1. Bi2Sb4Se2Te7 (space group C2/m): PBE0 (remark: doubtful: the step to a band edge, which was taken from another method's bands, may not hold here) computed smallest direct gap 0.477 eV